Calculated properties

gaseous Al(SiH3)⁺, doublet, cation of: (silyl)aluminium by ωB97X-D3(BJ) => distance between Al and Si 2.576 Å
silylation channel of the gas-phase Al(CH$_{3}$)$_{2}$Cl + SiH$_{2}$Cl$_{2}$ reaction leading to Al(SiHCl$_{2}$)(CH$_{3}$)$_{2}$ + HCl by ωB97X-D3(BJ) => Al-Si distance (new bond, first product) 2.44 Å, Mayer bond order between the newly bonded Al and Si atoms in the first product 0.80, Al Hirshfeld charge (first product) 0.51 e, H-Cl distance (new bond, second product) 1.28 Å, H–Cl Mayer bond order in the second product (new bond) 0.99